First-principles data

| Compound | Symmetry | System | Functional | Remark | Near-Fermi-level density of states (DOS, window half-width ≈ 0.4 eV) [states/eV per atom] |
|---|---|---|---|---|---|
| B2 AlRh | Pm-3m | Pt substituting for Rh, 6.25% Pt | DFT-r2SCAN | doubtful | 0.324 |
| Hf3NbS8 | P2/m | - | r2SCAN+rVV10 | - | 0.229 |
| Ga2NAs | R3m | Sn_N, substituted fraction x = 1/7 | DFT-PBE | - | 0.143 |
| Ag2SrSi2 | I4/mmm | neutral Si_i, simulation box of 25 atoms | RPBE+D3 | - | 0.255 |
| AlB2-type MgB2 | P6/mmm | Al substituting for B, 1 in 16 | PBE+D3(BJ) | - | 0.230 |
| InSbTe3 | - | Pb_Sb in a sheet, doped with 25% lead | PBE+D3(BJ) | doubtful | 0.263 |
| SiGe4C | Cm | - | PBE+D3(BJ) | - | 0.254 |
| WMoN2 | P3m1 | neutral Mo vacancy (site 1 of 2), 32-atom cell | DFT (LDA) | - | 0.344 |